Computed values

Cd2SeTe (space group R3m) was studied in PBE+D3(BJ), where its Hill-averaged shear modulus GH equals 13.50 GPa, its Young's modulus E in the Hill approximation equals 36.84 GPa, its c11 equals 67.59 GPa, its c12 equals 35.73 GPa and its c13 equals 32.21 GPa.
Ge5HfN8 (space group I-4) was studied in PET-MAD-S 1.6 (machine-learned potential) (remark: doubtful: the cell is unstable against strain in DFT), where its Hill-averaged shear modulus GH equals 70.73 GPa, its Young's modulus E in the Hill approximation equals 188.4 GPa, its c11 equals 237.8 GPa, its c12 equals 188.8 GPa, its c13 equals 153.4 GPa and its c33 equals 225.0 GPa.
MgGa2O4 (space group R3m) was studied in r²SCAN, where its Hill-averaged shear modulus GH equals 89.37 GPa, its Young's modulus E in the Hill approximation equals 231.3 GPa, its relative energy vs. the Imma polymorph equals 26.75 meV/atom, its Poisson's ratio (Voigt–Reuss–Hill average) equals 0.294 and its polycrystalline longitudinal sound velocity equals 7.618 km/s.
Hf3WO8 (space group C222) was studied in PET-OMat-S (machine-learned potential), where its Hill-averaged shear modulus GH equals 40.76 GPa, its Young's modulus E in the Hill approximation equals 113.9 GPa, its Poisson's ratio (Voigt–Reuss–Hill average) equals 0.397, its polycrystalline longitudinal sound velocity equals 5.350 km/s, its isotropic aggregate VS equals 2.212 km/s and its elastic-constant Debye temperature TD equals 308.6 K.
Within GFN1-xTB (tight binding), Ge3Sn (space group P-4m2) is found to have a Hill-averaged shear modulus GH of 27.83 GPa, a Young's modulus E in the Hill approximation of 73.61 GPa, a c11 of 108.5 GPa, a c12 of 43.77 GPa, a c13 of 55.66 GPa and a c33 of 94.15 GPa.
Within MACE-MPA-0+D3(BJ) (machine-learned potential), Al2InGaO6 (space group P-3m1) is found to have a Hill-averaged shear modulus GH of 91.92 GPa, a Young's modulus E in the Hill approximation of 238.6 GPa, a c11 of 299.5 GPa, a c12 of 167.4 GPa, a c13 of 125.1 GPa and a c33 of 335.1 GPa.
Al was studied in EAM (force field), where its Hill-averaged shear modulus GH equals 25.65 GPa, its Young's modulus E in the Hill approximation equals 69.07 GPa, its c11 equals 104.6 GPa, its c12 equals 59.97 GPa, its c44 equals 28.16 GPa and its Poisson's ratio (Voigt–Reuss–Hill average) equals 0.346. In experiments on it, the shear modulus is 26.5 GPa (298 K), the Young's modulus is 71 GPa (face-centered cubic), the C11 is 108.2 GPa (fcc, single crystal, 298 K), the C12 is 61.3 GPa (cubic, single crystal, 298 K), the C44 is 28 GPa (fcc, single crystal, 298 K) and the Poisson's ratio is 0.33 (>99.5% pure).
SnHfN2 (space group Ima2) was studied in PET-OMAD-S (machine-learned potential), where its Hill-averaged shear modulus GH equals 28.51 GPa, its Young's modulus E in the Hill approximation equals 76.82 GPa, its Poisson's ratio (Voigt–Reuss–Hill average) equals 0.347, its polycrystalline longitudinal sound velocity equals 3.873 km/s, its isotropic aggregate VS equals 1.873 km/s and its elastic-constant Debye temperature TD equals 245.6 K.